Calculated properties

According to transition-state theory on rev-vdW-DF2//r2SCAN+rVV10, the etch step (*O)3Si(OH) + HF(g) → (*O)2SiF(OH) + *OH (HF breaking the Si-O back bond, with a neighbouring group of the surface as the proton's relay) on α-quartz SiO₂(10-10) surface with 7.6 vicinal Si-OH groups per nm² (1.31 nm² slab model) (remark: r2SCAN+rVV10 missed its lab check on barriers) has a log10 of the reaction rate per free site in s⁻¹ from the gas phase at 1 Torr and 25 °C of -23.8, a log10 of the reaction rate per free site in s⁻¹ from the gas phase at 1 Torr and 250 °C of -12.8, a log10 of the reaction rate per free site in s⁻¹ from the gas phase at 1 Torr and 600 °C of -6.9, a log10 of the forward rate constant (s⁻¹) at 25 °C, starting from the adsorbed reactant of -23.7, a log10 of the forward rate constant (s⁻¹) at 250 °C, starting from the adsorbed reactant of -8.4 and a log10 of the forward rate constant (s⁻¹) at 600 °C, starting from the adsorbed reactant of -0.3.
According to transition-state theory on rev-vdW-DF2//r2SCAN+rVV10, the etch step (*Ge)GeHCl2 + H2O(g) → *GeH + GeHCl2(OH)(g) (H2O breaking the last Ge-Ge back bond) on Ge(111), with one H on each top Ge atom (1.25 nm² cell) (remark: r2SCAN+rVV10 missed its lab check on barriers) has a log10 of the reaction rate per free site in s⁻¹ from the gas phase at 1 Torr and 25 °C of -23.4, a log10 of the reaction rate per free site in s⁻¹ from the gas phase at 1 Torr and 250 °C of -12.5, a log10 of the reaction rate per free site in s⁻¹ from the gas phase at 1 Torr and 600 °C of -6.6, a log10 of the forward rate constant (s⁻¹) at 25 °C, starting from the adsorbed reactant of -18.1 and a log10 of the forward rate constant (s⁻¹) at 250 °C, starting from the adsorbed reactant of -5.9.